Simulation summary

compound & symmetry & system & functional & remark & result \\
\hline
Sn$_{3}$Ge$_{5}$Se$_{8}$ & P1 & - & sX-LDA & doubtful: it includes the strain energy of another functional's geometry & energy relative to the Cm order with 75% unlike pairs -1.998 meV/atom \\
V$_{2}$MoSi$_{2}$ & P4/mbm & - & PET-OMat-S (machine-learned potential) & without LO-TO splitting & highest zone-center phonon 476 cm-1 \\
K2TeBrCl5 & I4mm & +1.2% uniaxial strain along [100] & HSE06 & doubtful: this method may have relaxed the cell to another structure than the given one & volume 32.3 Å³/atom \\
Fe$_{3}$Al$_{2}$Ga & P-3m1 & - & r2SCAN & doubtful & volume 12.6 Å³/atom \\
Hf$_{4}$SnS$_{3}$Se$_{7}$ & P3m1 & uniaxially strained by +1.6% along [1-100] & r²SCAN+D3(BJ) & - & volume 24.6 Å³/atom \\
TaTi$_{2}$SiC$_{4}$ & P3m1 & - & PBEsol & - & density of states within about 0.2 eV of the Fermi level 0.290 states/eV per atom \\
In$_{4}$SeS & P-3m1 & - & PET-MAD-S 1.6 (machine-learned potential) & doubtful: it includes the strain energy of another functional's geometry & formation energy -0.39 eV/atom \\
Cu2MnGeS4 & I-42m & - & HSE06 & - & volume 19.4 Å³/atom \\
SrMoPO$_{2}$ & P4/mmm & - & PET-OMAD-S (machine-learned potential) & - & bulk modulus 148 GPa \\
LaPtGaN & P4/nmm & +2.4% strain along the [100] axis, no transverse cell relaxation & SCAN & - & density of states within about 0.2 eV of the Fermi level 0.305 states/eV per atom \\
Pd$_{5}$Ag & C2/m & - & r2SCAN & - & lattice constant a 4.838 Å; lattice constant b 8.335 Å; lattice constant c 4.844 Å; density 11.59 g/cm³; mean distance to the nearest neighbour 2.764 Å; β of the conventional cell 110.1 ° \\
C$_{3}$H$_{20}$N$_{4}$Te$_{10}$ & Fmm2 & - & rev-vdW-DF2 & - & calculated smallest direct gap 0.498 eV \\
CrFe$_{2}$Rh & I4/mmm & - & TASK & - & magnetic moment 2.31 μB/atom \\
Mn$_{6}$C & P-31m & - & MACE-MPA-0 (machine-learned potential) & - & formation energy -0.04 eV/atom \\
ZnCuAl$_{4}$O$_{8}$ & F-43m & - & PBEsol & - & magnetic moment 0.07 μB/atom \\
In4GaAsSb4 & Imm2 & +1.6% biaxial strain in the (001) plane, other dimensions held & PBEsol & - & mean in-plane stress, positive in tension 1.512 GPa \\